Si substituting for Cu at the Σ5 (310)[001] symmetric tilt grain boundary in fcc Cu, one Si atom per 0.20 nm² of boundary, pulled along its normal at 0 K with the lateral lattice held, 40-site bicrystal 3.6 Å across at its narrowest with boundaries 12 Å apart, strain counted from the clean bicrystal's length by DFT-r2SCAN → distance between the Cu-Cu neighbours that the load stretches most (at 0% strain) 2.91 Å, radius of the largest void, to the nearest nucleus (at 0% strain) 2.0 Å